Q: What does DD-PBE0 on HSE06 geometries give for N on O's site next to Zr on Al's site in alpha-Al2O3 (space group R-3c) (charge -1, spin 1/2, about C1 symmetry, nucleus: Al with 6 O at 1.84 to 2.00 Å, 3.47 Å from the atom with the most spin) (remark: the isotropic part lacks core polarization)?
A: The isotropic ²⁷Al hyperfine coupling a is 24.3 MHz and the axial ²⁷Al hyperfine coupling b (A∥ = a + 2b) is 1.36 MHz.

Task: estimate the DD-PBE0 on HSE06 geometries result for the Al-Y pair (Al_Hf–Y_Hf) in m-HfO2 (charge -1, spin 1/2, about C1 symmetry, nucleus: Al with 6 O at 1.85 to 2.16 Å, part of the defect, 1.88 Å from the atom with the most spin) (remark: this charge is never the stable one; the isotropic part lacks core polarization).
Answer: isotropic ²⁷Al hyperfine coupling a -12.7 MHz and axial ²⁷Al hyperfine coupling b (A∥ = a + 2b) 0.83 MHz

Task: estimate the r2SCAN on HSE06 geometries result for the Al-Al pair (Al_Hf–Al_Zr) in HfZrO4 (space group Pc) (polar orthorhombic phase, Hf and Zr in alternate (001) planes, charge -1, spin 1/2, about C1 symmetry, nucleus: Al with 6 O at 1.85 to 1.99 Å, part of the defect, 1.99 Å from the atom with the most spin) (remark: this charge is never the stable one; the isotropic part lacks core polarization).
Answer: isotropic ²⁷Al hyperfine coupling a -22.1 MHz and axial ²⁷Al hyperfine coupling b (A∥ = a + 2b) 0.68 MHz

Task: estimate the HSE06 result for Hf on Al's site next to Hf on Al's site in wurtzite AlN (space group P63mc) (charge 0, spin 1, about Cs symmetry, nucleus: Al with 4 N at 1.84 to 1.90 Å, 3.19 Å from the atom with the most spin, mean of 2 alike) (remark: the ground state is unsure; the isotropic part lacks core polarization).
Answer: isotropic ²⁷Al hyperfine coupling a 22.0 MHz and axial ²⁷Al hyperfine coupling b (A∥ = a + 2b) 1.30 MHz

Task: estimate the PBEsol on HSE06 geometries result for the Al-Be pair (Al_Ga–Be_Ga) in β-Ga2O3 (space group C2/m) (charge 0, spin 1/2, on the Ga site with 4 O at a mean 1.84 Å and the Ga site with 6 O at a mean 2.00 Å, about C1 symmetry, nucleus: Al with 6 O at 1.88 to 2.00 Å, part of the defect, 4.68 Å from the atom with the most spin) (remark: the isotropic part lacks core polarization).
Answer: isotropic ²⁷Al hyperfine coupling a -0.40 MHz and axial ²⁷Al hyperfine coupling b (A∥ = a + 2b) 0.15 MHz

Task: estimate the DD-PBE0 on HSE06 geometries result for the Al-Si pair (Al_Si–Si_Hf) in hafnon (HfSiO4) (charge -2, spin 1/2, about C1 symmetry, nucleus: Al with 4 O at 1.72 to 1.75 Å, part of the defect, 3.34 Å from the atom with the most spin) (remark: the isotropic part lacks core polarization).
Answer: isotropic ²⁷Al hyperfine coupling a 1.53 MHz and axial ²⁷Al hyperfine coupling b (A∥ = a + 2b) 0.66 MHz

Q: What does DD-PBE0 on HSE06 geometries give for Al on Si's site next to B on Si's site in 3C-SiC (space group F-43m) (3C polytype, charge -1, spin 1/2, about Cs symmetry, nucleus: Al with 4 C at 1.96 to 2.12 Å, part of the defect, 2.12 Å from the atom with the most spin) (remark: the isotropic part lacks core polarization)?
A: The isotropic ²⁷Al hyperfine coupling a is -14.1 MHz and the axial ²⁷Al hyperfine coupling b (A∥ = a + 2b) is 13.9 MHz.